compound & space group & system & method & result \\
\hline
tetragonal ZrRuCoGa & P4₂/mmc, tetragonal & - & GGA-PBEsol & calculated density 9.341 g cm⁻³; mean distance to the closest neighbouring atom 2.646 Å \\
tetragonal Sc₂VPO₈ & I4̄m2, tetragonal & 3 GPa & vdW-DF3-opt2 & conduction-band effective mass 1.52 m_e \\